{"compound": "orthorhombic zinc tin nitride", "space_group": "Pna2_1", "method": "r2SCAN", "volume [Å³/atom]": 13}
{"compound": "trigonal CsK2Sc(PO4)2", "space_group": "P-3m1", "method": "r2SCAN", "density [g/cm³]": 3.59, "energy above competing phases [meV/atom]": -12, "cohesive energy [eV/atom]": 5.34}
{"compound": "1T-palladium ditelluride", "method": "r2SCAN", "width of the hyperbolic range of photon energy [eV]": 0.00, "chroma C*": 3, "lightness L*": 91, "redness a*": -1, "yellowness b*": 3, "least plasma energy over polarisations [eV]": 5.29}
{"compound": "(0 1 0)-oriented orthorhombic BaPdS2 surface", "space_group": "Cmcm", "method": "r2SCAN+rVV10", "surface energy [J/m2]": 0.6}